First-principles data

Cr single atom + V_S(top) in free-standing 1T-ZrS2 monolayer was studied in HSE06+rVV10 on r2SCAN+rVV10 geometries (remark: the same calculation in r2SCAN+rVV10 missed its lab check), where its energy relative to the free atom (at the transition state for passing through) equals -0.53 eV, its energy relative to an adatom on the pristine sheet (at its deepest site) equals -0.01 eV and its energy relative to an adatom on the pristine sheet (at the transition state for passing through) equals 1.97 eV.
Na single atom on free-standing 1L 1H-MoS2 with an opposite-face S divacancy at minimum separation, at 6% biaxial tensile strain was studied in r2SCAN+rVV10 (remark: this method missed its lab check; the highest hop lies on one face, not in the crossing), where its energy relative to the free atom (at the transition state for passing through) equals -1.88 eV, its energy relative to bulk Na (at the transition state for passing through) equals -0.74 eV and its energy relative to an adatom on the pristine sheet (at the transition state for passing through) equals 0.54 eV.
Within HSE06+rVV10 on r2SCAN+rVV10 geometries, one Nb atom on free-standing monolayer 1H-MoS2 with Nb in place of one Mo (remark: the same calculation in r2SCAN+rVV10 missed its lab check) is found to have an energy relative to the free atom (at the transition state for passing through) of -1.74 eV and an energy relative to an adatom on the pristine sheet (at the transition state for passing through) of 0.95 eV.
Within HSE06+rVV10 on r2SCAN+rVV10 geometries, Pt single atom on free-standing 1L 1H-MoS2 with an opposite-face S divacancy at minimum separation, at 4% biaxial tensile strain (remark: the same calculation in r2SCAN+rVV10 missed its lab check; may not be converged) is found to have an energy relative to the free atom (at the transition state for passing through) of -5.89 eV and an energy relative to an adatom on the pristine sheet (at the transition state for passing through) of -2.74 eV.
Within HSE06-D3(BJ) on r2SCAN+rVV10 geometries, one Cl atom on free-standing graphene with a divacancy whose 4 rim atoms are replaced by N and O in turn (remark: r2SCAN+rVV10 missed the one such barrier measured; bonds of the sheet break open; partly strain, at r2SCAN+rVV10's lattice constant) is found to have an energy relative to the free atom (at the transition state for passing through) of 1.53 eV, an energy relative to ½ Cl2 (at the transition state for passing through) of 2.84 eV and an energy relative to an adatom on the pristine sheet (at the transition state for passing through) of 2.21 eV.
Within r2SCAN+rVV10, one Ca atom on free-standing pristine monolayer 1T-ZrS2 (remark: this method missed its lab check; may not be converged) is found to have an energy relative to the free atom (at the transition state for passing through) of 0.67 eV and an energy relative to bulk Ca (at the transition state for passing through) of 2.90 eV.
Cd adatom on porous free-standing graphene lacking one six-atom ring, the 6 dangling-bond edge atoms each capped by one F was studied in RPBE on r2SCAN+rVV10 geometries (remark: the same calculation in r2SCAN+rVV10 missed its lab check), where its energy relative to the free atom (at the transition state for passing through) equals 3.67 eV and its energy relative to an adatom on the pristine sheet (at the transition state for passing through) equals 3.55 eV.
Nb single atom + V_S(top) in free-standing 1T-SnS2 monolayer was studied in HSE06+rVV10 on r2SCAN+rVV10 geometries (remark: the same calculation in r2SCAN+rVV10 missed its lab check; may not be converged), where its energy relative to the free atom (at the transition state for passing through) equals -5.28 eV and its energy relative to an adatom on the pristine sheet (at the transition state for passing through) equals 0.08 eV.
Within r2SCAN+rVV10, one Cl atom on free-standing monolayer h-BN, single B vacancy with 3 rim atoms replaced by O (remark: r2SCAN+rVV10 missed the one such barrier measured; bonds of the sheet break open) is found to have an energy relative to the free atom (at the transition state for passing through) of 2.83 eV, an energy relative to ½ Cl2 (at the transition state for passing through) of 4.12 eV and an energy relative to an adatom on the pristine sheet (at the transition state for passing through) of 3.47 eV.
one Si atom on free-standing monolayer h-BN with a divacancy was studied in rev-vdW-DF2 on r2SCAN+rVV10 geometries (remark: r2SCAN+rVV10 missed the one such barrier measured; partly strain, at r2SCAN+rVV10's lattice constant), where its energy relative to the free atom (at the transition state for passing through) equals -8.07 eV and its energy relative to an adatom on the pristine sheet (at the transition state for passing through) equals -7.30 eV.
Re single atom + V_Se(top) in free-standing 1H-MoSe2 monolayer was studied in rev-vdW-DF2 on r2SCAN+rVV10 geometries (remark: the same calculation in r2SCAN+rVV10 missed its lab check; the top is a crossing of two electronic states), where its energy relative to the free atom (at the transition state for passing through) equals -1.24 eV and its energy relative to an adatom on the pristine sheet (at the transition state for passing through) equals 0.16 eV.
one C atom on free-standing graphene with a divacancy was studied in r2SCAN+rVV10 (remark: not checked against measurements; roughly relaxed, and needn't be a minimum or a saddle), where its energy relative to the free atom (held at the neck of the widest channel) equals -6.44 eV.
one Pb atom on free-standing monolayer 1H-MoTe2 with O in place of one Te of the upper face was studied in HSE06+rVV10 on r2SCAN+rVV10 geometries (remark: the same calculation in r2SCAN+rVV10 missed its lab check; the saddle is unconfirmed), where its energy relative to the free atom (at the transition state for passing through) equals 1.36 eV and its energy relative to an adatom on the pristine sheet (at the transition state for passing through) equals 2.55 eV.
one C atom on free-standing pristine monolayer 1H-MoS2 was studied in rev-vdW-DF2 on r2SCAN+rVV10 geometries (remark: r2SCAN+rVV10 missed the one such barrier measured; bonds of the sheet break open; partly strain, at r2SCAN+rVV10's lattice constant), where its energy relative to the free atom (at the transition state for passing through) equals -1.81 eV.
one P atom on isolated single-layer h-BN with a tetravacancy (N + 3 nearest neighbours) whose 6 rim atoms are O-substituted was studied in RPBE-D3(0) on r2SCAN+rVV10 geometries (remark: r2SCAN+rVV10 missed the one such barrier measured; partly strain, at r2SCAN+rVV10's lattice constant), where its energy relative to the free atom (at the transition state for passing through) equals 2.02 eV and its energy relative to an adatom on the pristine sheet (at the transition state for passing through) equals 2.15 eV.
Within r2SCAN+rVV10, one N atom on free-standing monolayer h-BN with a four-atom hole (one N and its three neighbours) whose 6 rim atoms are replaced by O (remark: r2SCAN+rVV10 missed the one such barrier measured; changing places with one of the sheet's atoms may be far easier) is found to have an energy relative to the free atom (at the transition state for passing through) of 0.36 eV, an energy relative to ½ N2 (at the transition state for passing through) of 5.14 eV and an energy relative to an adatom on the pristine sheet (at the transition state for passing through) of 0.54 eV.